Calculated properties

We ran optB88-vdW on trigonal Mg6Pd2Al (space group P-3m1) and found that its DOS near EF (about ±0.2 eV) is 0.284 states/eV per atom. When monoclinic InAgSe2 (space group P2/m) is calculated with PET-OMat-S (machine-learned potential), the frequency of the lowest Γ-point optical mode (negative values denote imaginary frequencies) is 21.19 cm⁻¹.